Simulation summary

Within r²SCAN+SOC, a neutral Hf vacancy (next to 8 Hf and 4 In) in ordered Hf3In0.5Al0.5 (space group No. 123) (32-atom supercell, elemental reference states) (remark: doubtful: it includes the strain energy of another functional's geometry) is found to have a formation energy of 2.08 eV.

Within MACE-MPA-0 (machine-learned potential), a neutral Al vacancy (next to 3 As and 1 P) in ordered In0.4Al0.6P0.2As0.8 (space group No. 160) (40-atom supercell, elemental reference states) is found to have a formation energy of 3.21 eV.